Calculated properties

Calculations on Sn₂AsP (space group #160) with r²SCAN+rVV10 (remark: elastically unstable) yield a ρ of 4.51 g/cm³.
With r²SCAN, we obtain for AgCu(BF4)2 (space group P-3m1) (remark: elastically unstable) a ρ of 3.62 g/cm³.
With r²SCAN, we obtain for YFeC (space group #74) a ρ of 5.47 g/cm³.
With r²SCAN, we obtain for monoclinic Ba₂BiSbO₆ a ρ of 7.41 g/cm³.